Calculated properties

Formula, Method, E_rel (first electron) [eV], U value of the defect [eV], Binding energy [eV]
three-coordinate oxygen vacancy neighboring aluminum in HfO2 at a relative chemical potential Δμ(O) of −3 eV, "VASP (PBEsol, Makov-Payne)", 1.03, 0.276, 1.27